Computed values

According to r²SCAN, GB diffusion of Si in the Σ5 (310)[001] symmetric tilt GB of fcc Rh (remark: this method missed its lab check) has a ΔE for moving the solute from its most stable bulk Rh site to the segregation site (negative = downhill) of -0.67 eV. At the r²SCAN level, Ru diffusion along the coincidence interface of Rh(111) with Al-terminated α-Al2O3(0001) (matched at 3:1 surface cells, rotated by 30°, Al2O3 strained by -2.2% and -2.2%) (remark: this method missed its lab check; an idealized interface; not relaxed in its magnetic state; the cell's two interfaces act on each other across the thin layer) shows a ΔE for moving the solute from its most stable bulk Rh site to the segregation site (negative = downhill) of -0.10 eV. According to r²SCAN, S diffusion along the coincidence interface of Rh(111) with Si-terminated 3C-SiC(111) (matched at 4:3 surface cells, rotated by 30°, SiC strained by 0.7% and 0.7%) (remark: this method missed its lab check; an idealized interface) has a ΔE for moving the solute from its most stable bulk Rh site to the segregation site (negative = downhill) of -0.72 eV.